compound  space group  system  method  remark  result
TiSi  Fm-3m  -  PBEsol  -  density of states within about 0.2 eV of the Fermi level 0.301 states/eV per atom; mean Fermi velocity 3.510 10⁵ m/s
Pd (palladium)  -  slab cut parallel to the (110) plane, thickness ~8 Å, Ag replacing the outermost Pd atoms  PBE  -  density of states within about 0.2 eV of the Fermi level 1.278 states/eV per atom
orthorhombic CrTaO$_4$ (chromium tantalate)  Cmmm  (100) surface plane, 6.5 Å slab  vdW-DF-C09  -  density of states within about 0.2 eV of the Fermi level 0.455 states/eV per atom; spin polarisation near the Fermi level 54.61 %; largest spin moment on one atom 2.430 μB
K (potassium metal)  -  slab cut parallel to the (111) plane, thickness ~12 Å, In replacing the outermost K atoms  PBE  doubtful  density of states within about 0.2 eV of the Fermi level 1.319 states/eV per atom
Cu (copper)  -  slab cut parallel to the (001) plane, thickness ~7 Å, Sn replacing the outermost Cu atoms  PBEsol  -  density of states within about 0.2 eV of the Fermi level 0.285 states/eV per atom
WC-type vanadium mononitride  -  -  PBE  doubtful  density of states within about 0.2 eV of the Fermi level 0.153 states/eV per atom
orthorhombic MnMo(010) surface  Cmmm  12.7 Å slab  PBE  -  density of states within about 0.2 eV of the Fermi level 1.104 states/eV per atom; spin polarisation near the Fermi level 29.43 %; largest spin moment on one atom 2.143 μB
orthorhombic Ge$_2$TaTi(010) surface  Amm2  6.0 Å slab  PBE  -  density of states within about 0.2 eV of the Fermi level 0.882 states/eV per atom
ε-iron(0001) surface  -  3.8 Å slab  r²SCAN  doubtful  density of states within about 0.2 eV of the Fermi level 1.824 states/eV per atom
tetragonal Ni$_2$ScSi$_2$(100) surface  I4/mmm  7.6 Å slab  r²SCAN  -  density of states within about 0.2 eV of the Fermi level 0.645 states/eV per atom
cubic NbC (niobium monocarbide)  F$\bar{4}$3m  (110) surface plane, 5.1 Å slab  rev-vdW-DF2  -  density of states within about 0.2 eV of the Fermi level 0.570 states/eV per atom
tetragonal GaMgN  P4/nmm  -  PBE  -  density of states within about 0.2 eV of the Fermi level 0.084 states/eV per atom
Ni2PAs  C2/m  (010) surface, 8.7 Å film  RPBE  -  density of states within about 0.2 eV of the Fermi level 0.461 states/eV per atom
CdI2-type FeBr2  P-3m1  sheet, 2 layers  rev-vdW-DF2  -  density of states within about 0.2 eV of the Fermi level 0.953 states/eV per atom; spin polarisation near the Fermi level -100 %; largest spin moment on one atom 3.452 μB
orthorhombic TiOBr (titanium oxybromide)  Pmmn  free-standing 2D crystal, 1L  LDA  -  density of states within about 0.2 eV of the Fermi level 0.470 states/eV per atom
orthorhombic AlGeY(100) surface  Cmcm  4.1 Å slab  PBE  -  density of states within about 0.2 eV of the Fermi level 0.425 states/eV per atom
Hf5CN4  I4/m  (110) surface, 15.3 Å film  PBE  -  density of states within about 0.2 eV of the Fermi level 0.326 states/eV per atom
L10 GaMn(110) surface  -  3.8 Å slab  AM05  -  density of states within about 0.2 eV of the Fermi level 1.102 states/eV per atom; spin polarisation near the Fermi level -63.79 %; largest spin moment on one atom 3.463 μB
NbN (niobium mononitride)  -  slab cut parallel to the (11$\bar{2}$0) plane, approximately 9 Å thick  LDA  -  density of states within about 0.2 eV of the Fermi level 0.562 states/eV per atom
trigonal GeSiTa(0001) surface  P3$_2$12  6.7 Å slab  PBE  doubtful  density of states within about 0.2 eV of the Fermi level 0.760 states/eV per atom
CoCu  P-6m2  (11-20) surface, 7.4 Å film  PBE  -  density of states within about 0.2 eV of the Fermi level 1.019 states/eV per atom; spin polarisation near the Fermi level -72.42 %; largest spin moment on one atom 1.790 μB
NiSi2  Fm-3m  -  PBE  -  density of states within about 0.2 eV of the Fermi level 0.293 states/eV per atom; mean Fermi velocity 6.761 10⁵ m/s
rock salt lanthanum monosulfide(001) surface  -  5.8 Å slab  PBE+SOC  -  density of states within about 0.2 eV of the Fermi level 0.449 states/eV per atom
monoclinic HfPtSe$_2$Te$_2$  Pm  -  optB88-vdW  -  density of states within about 0.2 eV of the Fermi level 0.143 states/eV per atom